Computed values

| Compound | Space group | Functional | Atomic volume [Å³/atom] |
|---|---|---|---|
| MgBiO3 | R3 | PBEsol | 12.6 |